{"formula": "Ca₃SeC₃", "sg": "P-6m2, no. 187", "case": "-2.25% strain applied along the [0001] axis", "xc": "DFT-r2SCAN", "calculated direct gap Eg,dir [eV]": 2.268}
{"formula": "InAgCl₄", "sg": "I-4, no. 82", "case": "at 3 GPa", "xc": "DFT-HSE06", "calculated direct gap Eg,dir [eV]": 3.841}
{"formula": "Zn4SSeTe2", "sg": "R3m", "xc": "DFT-r2SCAN", "calculated direct gap Eg,dir [eV]": 0.898}
{"formula": "PbAs2Te4", "sg": "R-3m", "xc": "DFT-HSE06", "calculated direct gap Eg,dir [eV]": 0.911}